CV<sub>2</sub>W (space group Cmcm, #63), cell parameters taken from NbV<sub>2</sub>C; PBEsol; average DOS within approximately ±0.2 eV of the Fermi level 0.515 states/eV per atom
Co (space group R-3m, #166); r²SCAN; average DOS within approximately ±0.2 eV of the Fermi level 0.844 states/eV per atom; average v<sub>F</sub> 3.684 10⁵ m/s; spin polarisation near the Fermi level -70.52 %; highest spin magnetic moment among all atomic sites 1.818 μ_B [lab value: Co (phase not stated): ordered moment = 1.71 μB (for Co, spin moment, 3d plus 4s, neutron diffraction)]
CoCu<sub>4</sub>In<sub>3</sub> (space group P3m1, #156); PBEsol; average DOS within approximately ±0.2 eV of the Fermi level 0.565 states/eV per atom; spin polarisation near the Fermi level -43.35 %; highest spin magnetic moment among all atomic sites 1.712 μ_B
BaCaIrZn<sub>6</sub> (space group P3m1, #156); BEEF-vdW; average DOS within approximately ±0.2 eV of the Fermi level 0.442 states/eV per atom
Pd3Al (space group Pm-3m); r2SCAN-L; average DOS within approximately ±0.2 eV of the Fermi level 0.782 states/eV per atom; average v<sub>F</sub> 3.525 10⁵ m/s
TiWMoCo (space group Imm2), -0.5% uniaxial strain along [010]; PBEsol; average DOS within approximately ±0.2 eV of the Fermi level 1.068 states/eV per atom; average v<sub>F</sub> 3.087 10⁵ m/s; spin polarisation near the Fermi level 4.35 %; highest spin magnetic moment among all atomic sites 0.778 μ_B; total energy per atom referenced to zero strain 0.319 meV per atom; σ (uniaxial, tension positive) -0.787 GPa
PdSi<sub>2</sub>Zr<sub>2</sub> (space group Immm, #71), at 3 gigapascals; optB88-vdW; average DOS within approximately ±0.2 eV of the Fermi level 0.664 states/eV per atom
AgInSe<sub>2</sub> (space group R-3m, #166), cell parameters taken from AgBiSe<sub>2</sub>; WC; average DOS within approximately ±0.2 eV of the Fermi level 0.313 states/eV per atom; average v<sub>F</sub> 3.817 10⁵ m/s
AgVZn<sub>6</sub> (space group P4/mmm, #123); PBEsol; average DOS within approximately ±0.2 eV of the Fermi level 0.453 states/eV per atom
Ba<sub>2</sub>IrO<sub>4</sub> (space group I4/mmm, #139), +2% biaxial strain parallel to (001); r2SCAN+SOC; average DOS within approximately ±0.2 eV of the Fermi level 0.484 states/eV per atom; total energy per atom referenced to zero strain 10.21 meV per atom; mean in-plane stress (negative in compression) 4.969 GPa
D019 Fe<sub>3</sub>Ga, moments aligned ↑↑↓; PBEsol+SOC; average DOS within approximately ±0.2 eV of the Fermi level 1.385 states/eV per atom; highest spin magnetic moment among all atomic sites 2.063 μ_B; maximum magnitude of the site-projected orbital moment 0.071 μ_B; total energy with respect to the ferromagnetically initialised state 197.5 meV per Fe atom [lab value: Fe3Ga (Fm-3m): ordered moment = 1.5 μB (for Fe, 298 K, site A)]
Al<sub>3</sub>Ti<sub>5</sub> (space group Cmmm, #65); LDA; average DOS within approximately ±0.2 eV of the Fermi level 0.901 states/eV per atom
MoReS<sub>4</sub> (space group P-6m2, #187), at 1.5 gigapascals; rev-vdW-DF2; average DOS within approximately ±0.2 eV of the Fermi level 0.585 states/eV per atom; highest spin magnetic moment among all atomic sites 0.000 μ_B
AgNiS<sub>2</sub> (space group P6<sub>3</sub>/mmc, #194), +2.25% biaxial strain parallel to (0001); PBEsol; average DOS within approximately ±0.2 eV of the Fermi level 0.642 states/eV per atom; total energy per atom referenced to zero strain 7.171 meV per atom; mean in-plane stress (negative in compression) 3.025 GPa
Cu<sub>4</sub>Pd<sub>5</sub> (space group I4/mmm, #139); OFR2; average DOS within approximately ±0.2 eV of the Fermi level 0.788 states/eV per atom
IrNi<sub>2</sub>PtW<sub>2</sub> (space group P4mm, #99); WC (remark: doubtful); average DOS within approximately ±0.2 eV of the Fermi level 0.933 states/eV per atom
MgLa4Ag2Zn (space group R-3m); r²SCAN; average DOS within approximately ±0.2 eV of the Fermi level 1.033 states/eV per atom
Ca<sub>2</sub>O<sub>3</sub>S<sub>3</sub>V<sub>2</sub> (space group Fmm2, #42); PBEsol (remark: not the ground state); average DOS within approximately ±0.2 eV of the Fermi level 0.395 states/eV per atom; spin polarisation near the Fermi level 72.32 %
MnFe2Pt2Co (space group P4/mmm); r²SCAN; average DOS within approximately ±0.2 eV of the Fermi level 0.389 states/eV per atom; spin polarisation near the Fermi level -36.51 %; highest spin magnetic moment among all atomic sites 4.057 μ_B
NbNi<sub>8</sub> (space group I4/mmm, #139), -0.75% biaxial strain parallel to (100); PBEsol; average DOS within approximately ±0.2 eV of the Fermi level 1.302 states/eV per atom; spin polarisation near the Fermi level -15.21 %; highest spin magnetic moment among all atomic sites 0.106 μ_B; total energy per atom referenced to zero strain 1.741 meV per atom; mean in-plane stress (negative in compression) -3.133 GPa
HfPd<sub>5</sub> (space group Cmmm, #65), cell parameters taken from MoPd<sub>5</sub>; HSE06; average DOS within approximately ±0.2 eV of the Fermi level 0.215 states/eV per atom
Al2HfVN4 (space group R3m); v2-sregTM; average DOS within approximately ±0.2 eV of the Fermi level 0.219 states/eV per atom
TiMnFePt (space group F-43m); LDA; average DOS within approximately ±0.2 eV of the Fermi level 0.546 states/eV per atom; average v<sub>F</sub> 2.824 10⁵ m/s; spin polarisation near the Fermi level 27.62 %; highest spin magnetic moment among all atomic sites 3.120 μ_B
PdPtTa<sub>6</sub> (space group Pm-3, #200), [111] axis strained uniaxially by +1.6%; LDA; average DOS within approximately ±0.2 eV of the Fermi level 1.073 states/eV per atom
NbO<sub>6</sub>PbTi<sub>2</sub> (space group Fm-3m, #225), at 8 gigapascals; PBEsol; average DOS within approximately ±0.2 eV of the Fermi level 0.348 states/eV per atom; spin polarisation near the Fermi level 45.81 %; highest spin magnetic moment among all atomic sites 1.818 μ_B
Sc3CP (space group Cmcm); BLYP; average DOS within approximately ±0.2 eV of the Fermi level 0.885 states/eV per atom
Cu<sub>2</sub>RhTi (space group I4/mmm, #139); BLYP; average DOS within approximately ±0.2 eV of the Fermi level 0.477 states/eV per atom; average v<sub>F</sub> 3.511 10⁵ m/s
Ba2NiAs2 (space group I4/mmm); PBEsol; average DOS within approximately ±0.2 eV of the Fermi level 0.889 states/eV per atom; spin polarisation near the Fermi level -19.63 %; highest spin magnetic moment among all atomic sites 0.498 μ_B
Au<sub>2</sub>Nb<sub>3</sub> (space group I4/mmm, #139), [001] axis strained uniaxially by -1.5%; LAK; average DOS within approximately ±0.2 eV of the Fermi level 0.624 states/eV per atom
Cr<sub>3</sub>V<sub>2</sub> (space group I4/mmm, #139), -3% biaxial strain parallel to (001); PBEsol; average DOS within approximately ±0.2 eV of the Fermi level 0.619 states/eV per atom; total energy per atom referenced to zero strain 36.19 meV per atom; mean in-plane stress (negative in compression) -16.64 GPa
Heusler MnCo2Si (space group Fm-3m); LDA; average DOS within approximately ±0.2 eV of the Fermi level 0.416 states/eV per atom; average v<sub>F</sub> 3.991 10⁵ m/s; spin polarisation near the Fermi level 41.13 %; highest spin magnetic moment among all atomic sites 2.756 μ_B [lab value: ordered moment = 3.57 μB (Heusler, for Mn)]
Heusler TiRu2Ga (space group Fm-3m); rSCAN; average DOS within approximately ±0.2 eV of the Fermi level 0.833 states/eV per atom; average v<sub>F</sub> 3.481 10⁵ m/s